Relaxed structures from a DFT study of Ag at the Σ3 (111)[1-10] symmetric tilt grain boundary in bcc W

They can include metastable forms and reference structures, such as a clean host or a free molecule. Learned potentials proposed many of the starting structures, and made any amorphous part.

A bicrystal and its third vector (AgW119), relaxed in r2SCAN:
120
Lattice="8.9633 0 -0.0004 4.4816 7.7624 -0.0001 -0.0012 0.0004 28.1616" pbc="T T T"
W 2.242 3.876 0
W 6.723 3.876 0
W 4.483 7.758 0
W 8.964 7.758 0
W 4.483 2.583 1.245
W 8.964 2.583 1.244
W 6.724 6.464 1.244
W 11.205 6.464 1.244
W 2.241 1.289 2
W 6.724 1.289 2
W 4.483 5.171 2
W 8.964 5.17 2.003
W 2.242 3.877 2.902
W 6.724 3.877 2.902
W 4.483 7.758 2.903
W 8.964 7.757 2.902
W 4.483 2.583 3.863
W 8.964 2.582 3.865
W 6.723 6.464 3.864
W 11.206 6.464 3.865
W 2.243 1.29 4.747
W 6.722 1.29 4.747
W 4.483 5.169 4.747
W 8.964 5.17 4.749
W 2.241 3.877 5.663
W 6.725 3.877 5.663
W 4.483 7.758 5.663
W 8.964 7.757 5.662
W 4.483 2.583 6.589
W 8.964 2.581 6.588
W 6.722 6.465 6.588
W 11.207 6.465 6.588
W 2.245 1.291 7.496
W 6.72 1.291 7.496
W 4.483 5.167 7.496
W 8.964 5.17 7.506
W 2.239 3.879 8.423
W 6.727 3.879 8.423
W 4.483 7.758 8.419
W 8.964 7.754 8.423
W 4.483 2.583 9.337
W 8.964 2.577 9.343
W 6.718 6.468 9.343
W 11.211 6.468 9.343
W 2.246 1.292 10.222
W 6.719 1.292 10.222
W 4.482 5.165 10.222
W 8.964 5.171 10.235
W 6.737 3.885 11.18
W 11.191 3.885 11.18
W 8.964 7.742 11.18
W 4.483 7.758 11.179
W 4.482 2.583 12.084
W 8.964 2.57 12.12
W 6.712 6.471 12.12
W 11.217 6.471 12.12
W 2.291 1.318 12.823
W 6.674 1.318 12.822
W 4.482 5.114 12.822
W 8.964 5.171 12.845
W 6.728 3.881 14.081
W 11.198 3.881 14.08
Ag 4.481 7.758 14.081
W 8.963 7.752 14.081
W 2.289 1.319 15.339
W 6.671 1.319 15.339
W 4.48 5.115 15.339
W 8.962 5.171 15.317
W 8.962 2.57 16.041
W 6.709 6.472 16.041
W 11.214 6.472 16.041
W 4.48 2.584 16.077
W 6.735 3.886 16.981
W 11.188 3.886 16.981
W 8.962 7.743 16.981
W 4.48 7.759 16.983
W 2.244 1.293 17.939
W 6.716 1.293 17.939
W 4.48 5.166 17.939
W 8.962 5.171 17.927
W 4.48 2.584 18.825
W 8.962 2.578 18.819
W 6.715 6.468 18.819
W 11.208 6.468 18.819
W 6.724 3.879 19.738
W 11.199 3.879 19.738
W 4.48 7.759 19.743
W 8.962 7.755 19.738
W 2.243 1.292 20.666
W 6.717 1.292 20.666
W 4.48 5.167 20.666
W 8.962 5.171 20.655
W 4.48 2.584 21.572
W 8.962 2.582 21.573
W 6.719 6.466 21.573
W 11.204 6.466 21.573
W 2.238 3.878 22.499
W 6.722 3.878 22.499
W 4.48 7.759 22.498
W 8.962 7.758 22.499
W 2.24 1.291 23.414
W 6.72 1.291 23.414
W 4.48 5.17 23.414
W 8.962 5.171 23.413
W 4.48 2.584 24.298
W 8.962 2.583 24.297
W 6.72 6.465 24.297
W 11.203 6.465 24.297
W 2.239 3.878 25.259
W 6.721 3.878 25.26
W 4.48 7.759 25.259
W 8.962 7.758 25.259
W 2.239 1.29 26.162
W 6.721 1.29 26.162
W 4.48 5.172 26.162
W 8.962 5.171 26.159
W 4.48 2.584 26.917
W 8.962 2.584 26.917
W 6.721 6.465 26.917
W 11.202 6.465 26.917

A bicrystal and its third vector (AgW59), relaxed in r2SCAN:
60
Lattice="4.4816 0 -0.0006 0 7.7624 0.0007 -0.0037 0.0025 28.1462" pbc="T T T"
W 0.001 0.004 0
W 2.242 3.883 0.001
W 4.48 2.592 1.244
W 2.239 6.472 1.245
W 2.239 1.297 1.994
W 4.48 5.179 1.995
W 4.48 0.003 2.901
W 2.239 3.886 2.901
W 4.48 2.59 3.862
W 2.239 6.473 3.863
W 2.239 1.299 4.744
W 4.48 5.178 4.746
W 4.48 0.002 5.662
W 2.239 3.887 5.662
W 4.48 2.589 6.584
W 2.239 6.475 6.585
W 2.239 1.301 7.492
W 4.48 5.176 7.502
W 4.48 0.001 8.412
W 2.239 3.889 8.417
W 4.48 2.585 9.336
W 2.239 6.476 9.344
W 2.239 1.303 10.216
W 4.48 5.174 10.23
W 2.239 3.895 11.169
W -0.002 7.745 11.179
W -0.002 2.577 12.116
W 2.239 6.483 12.15
W 2.239 1.345 12.786
W -0.002 5.119 12.822
W 2.238 3.876 14.073
Ag 4.479 7.725 14.074
W 4.479 5.118 15.325
W 2.237 1.345 15.362
W 4.478 2.576 16.032
W 2.238 6.482 15.998
W 2.238 3.894 16.978
W 4.478 7.744 16.969
W 2.238 1.302 17.931
W 4.479 5.172 17.916
W 4.479 2.584 18.811
W 2.238 6.475 18.803
W 2.238 3.887 19.729
W -0.003 7.761 19.735
W -0.003 5.174 20.646
W 2.238 1.299 20.655
W -0.003 2.588 21.564
W 2.238 6.474 21.563
W 2.238 3.885 22.485
W -0.003 7.763 22.485
W 2.238 1.298 23.403
W -0.003 5.177 23.402
W -0.003 2.59 24.286
W 2.237 6.472 24.285
W -0.003 0.002 25.245
W 2.238 3.885 25.246
W 2.237 1.297 26.153
W -0.004 5.179 26.152
W -0.004 2.591 26.903
W 2.237 6.472 26.904

A bicrystal and its third vector (AgW29), relaxed in r2SCAN:
30
Lattice="4.4816 0 -0.003 2.2408 3.8812 -0.0018 -0.0189 -0.0019 28.1756" pbc="T T T"
W 2.24 3.878 -0.001
W 4.47 2.591 1.244
W 2.23 1.297 1.987
W 4.469 0.004 2.896
W 4.47 2.592 3.859
W 2.228 1.299 4.743
W 4.469 0.006 5.658
W 4.469 2.594 6.578
W 2.228 1.3 7.495
W 4.469 0.007 8.402
W 4.469 2.594 9.338
W 2.229 1.3 10.213
W 4.47 0.007 11.184
W 4.471 2.595 12.158
W 2.23 1.301 12.736
Ag 6.703 3.878 14.084
W 2.213 1.281 15.442
W 4.454 2.574 16.02
W 6.695 3.868 16.986
W 2.214 1.281 17.965
W 4.455 2.574 18.84
W 6.696 3.868 19.768
W 2.215 1.28 20.683
W 4.456 2.573 21.599
W 6.697 3.867 22.512
W 2.215 1.279 23.435
W 4.455 2.573 24.318
W 6.696 3.867 25.274
W 2.213 1.28 26.191
W 4.455 2.574 26.934
